Computed values

Task: estimate the r²SCAN+rVV10 result for a Zr atom (in C4H13N2OZr; bonded to 2 N and O, and to 2 O of the surface) of the adsorbed product of the step O-Zr(NMe2)3* + H2O → O-Zr(NMe2)2(OH)* + HNMe2 (earlier: Zr(NMe2)4 binds at O-H and loses NMe2 as HNMe2) on hydroxylated α-cristobalite SiO2(101) (single silanols, 4.9 OH/nm²) (coverage 0.61 per nm²) (remark: the product may have lower forms).
Answer: shortest Zr–N bond length 2.02 Å, maximum bond distance r_max(Zr–N) 2.12 Å, Zr-O bond distance 2.07 Å, min. Zr-O bond length (to surface) 1.97 Å, d_max(Zr–O_surf) 2.43 Å and height relative to the topmost heavy atom of the surface before adsorption 1.2 Å